Calculated properties

Formula, Space group, Case, Functional, Remark, Result, measured
ordered Ge₂.₅Si₀.₅N₄, I-4, "Bi_Ge (site 2 of 2), x_Bi = 20%", HSE06 hybrid DFT, doubtful, net spin magnetization integrated over the cell 0.023 μ_B; maximum spin magnetic moment on a single atom 0.006 μ_B, -
MoS₃Se₅W₃, P3m1, "Cl_Se (site 4 of 5), on 1 of 15 sublattice sites", PBE+D3(BJ), -, a 3.223 Å; lattice constant c 25.04 Å; mean dopant-site bond length (CN = 3) 2.512 Å; volume change per atom -0.558 %, -
α-cesium chloride, -, "(110) surface, 23.0 Å slab", r2SCAN meta-GGA, -, IP 5.72 eV, CsCl (Pm-3m): ionisation energy 7.71 eV (photoelectric threshold)
Sr4HfZrTi2O12, I4/mmm, -, LAK, doubtful: it includes the strain energy of another functional's geometry, ΔE_mix vs. P4/mmm Sr₂HfTiO₆ and P4/mmm Sr₂ZrTiO₆ 0.078 meV per atom, -
Ag₆Cd₃Li₃Sn₄, Cm, -, WC, doubtful: it includes the strain energy of another functional's geometry, heat of formation -0.14 eV atom⁻¹, -
Ga₆La₂Mn, -, "(111) surface slab, thickness: approx. 10 Å, indexing: ordered cell, substitution: Ge for outermost Ga", DFT (PBE), -, work function Φ 3.83 eV, -
anatase-type ZrO2, I41/amd, "(110) surface, 4.3 Å film", DFT (PBE), -, IP 5.30 eV, -
cubic potassium hexafluorosilicate, -, "(110) surface, 5.8 Å slab", SevenNet-0 (machine-learned potential), -, surface energy 0.17 J/m^2, -
Hf₂O₈SnTi, P2, -, r2SCAN meta-GGA, doubtful, average electron effective mass 1.37 m₀, -
Cd₃Ga₂O₆, Cm, "Cuᵢ[0], vs. pure elements, 33 atoms/cell", MACE-MPA-0 (machine-learned potential), -, ΔEf 0.30 eV, -
ordered Mg₀.₅Zn₀.₅F₂, -, "(100) surface slab, thickness ≈ 13 Å, indexed as {110} in the underlying tetragonal cell", HSE06@PBE, -, electron affinity χ 4.26 eV, -
Ba₂CsKNa₈, P3m1, -, PET-MAD-S 1.6 (machine-learned potential), -, mean atomic volume 49.5 Å^3/atom, -
CoFe, C2/m, "(100) surface, 12.7 Å film", DFT (PBE), -, average DOS within approximately ±0.2 eV of the Fermi level 0.935 states/eV per atom; spin polarisation in the vicinity of the Fermi level -66.68 %; maximum spin magnetic moment on a single atom 2.919 μ_B, -
GeMg₂O₆Si, R3, "Ga_Si, on 1 of 4 sublattice sites", B3LYP, -, computed highest occupied to lowest unoccupied eigenvalue gap 0.000 eV; net spin magnetization integrated over the cell 1 μ_B; maximum spin magnetic moment on a single atom 0.098 μ_B, -
monoclinic GaInO₃, -, "(100) surface, 19.4 Å slab", DFT (PBE), -, computed band gap Eg 1.60 eV, "bulk GaInO3 (β-Ga2O3 type, C2/m): band gap 3.3 eV (approximate)"
rock-salt lanthanum antimonide, -, "v_Sb[0], 32 atoms per supercell", r2SCAN meta-GGA, -, average DOS within approximately ±0.4 eV of the Fermi level 0.293 states/eV per atom, -